Task: estimate the SevenNet-0 (machine-learned potential) result for Pb3SnSeTe3 (P4/mmm, tetragonal).
Answer: shear modulus (Hill average) 20.93 GPa, Young's modulus (Hill average) 53.44 GPa, elastic constant C11 65.76 GPa, elastic constant C12 40.96 GPa, elastic constant C13 10.77 GPa and elastic constant C33 102.1 GPa

Q: What does SevenNet-0+D3(BJ) (machine-learned potential) give for BiSbSe2Te (P2/m)?
A: The shear modulus (Hill average) is 14.21 GPa, the Young's modulus (Hill average) is 38.49 GPa and the Poisson's ratio (Hill average) is 0.355.